- InAlScYN4 (space group Pmm2): PBEsol energy of formation -1.11 eV per atom
- In4TeSe2S (space group Cm), sheet, 1 ML: PBE+D3(BJ) energy of formation -0.38 eV per atom
- Ga3AlC2O2 (space group Pm): revPBE+D3 (remark: doubtful: it includes the strain energy of another functional's geometry) energy of formation -0.57 eV per atom
- WMoSi4 (space group P4/mmm): r2SCAN energy of formation -0.38 eV per atom